DFT results

r2SCAN with HSE06 band edges run on zinc contact to aluminum phosphide (110) (remark: this method failed a lab check: a barrier's change between two contacts on one III–V crystal; this method failed a lab check: a barrier's change between two nitrides or other such compounds on Si or Ge) finished: Schottky barrier to the conduction band = 0.860 eV, Schottky barrier to the valence band = 1.40 eV
r2SCAN+rVV10 with HSE06 band edges run on aluminum(111)/In6WO12(0001) (remark: this method failed a lab check: a barrier's change between two metals on one substrate) finished: Schottky barrier to the conduction band = -0.236 eV, Schottky barrier to the valence band = 3.96 eV
r2SCAN+rVV10 with HSE06 band edges run on Sb2Te(0001)/triclinic HZO(001) [baddeleyite (001)] (remark: this method failed a lab check: a barrier's change between two metals on one substrate) finished: Schottky barrier to the conduction band = 1.78 eV, Schottky barrier to the valence band = 3.59 eV
r2SCAN with HSE06 band edges run on Sr on Cd2SeTe(110) (remark: this method failed a lab check: a barrier's change between two contacts on one III–V crystal; this method failed a lab check: a barrier's change between two nitrides or other such compounds on Si or Ge) finished: Schottky barrier to the conduction band = -0.496 eV, Schottky barrier to the valence band = 1.59 eV